Simulation summary

According to r2SCAN meta-GGA, LiAmF₄ [I4₁/a, no. 88] has a nearest neighbours (Li–F) of 1.90 Å and a nearest neighbours (Am–F) of 2.35 Å.
At the r2SCAN meta-GGA level, Ti₆PtAu [Pm-3, no. 200] shows a nearest neighbours (Ti–Ti) of 2.47 Å, a nearest neighbours (Ti–Pt) of 2.82 Å and a nearest neighbours (Ti–Au) of 2.84 Å.
At the r2SCAN meta-GGA level, Ga₅Sn [Cmmm, no. 65] shows a nearest neighbours (Ga–Ga) of 2.74 Å and a nearest neighbours (Ga–Sn) of 3.02 Å.
According to r2SCAN meta-GGA, SrCuBe₂F₈ [C2/m, no. 12] has a nearest neighbours (Be–F) of 1.54 Å, a nearest neighbours (Cu–F) of 1.85 Å and a nearest neighbours (Sr–F) of 2.48 Å.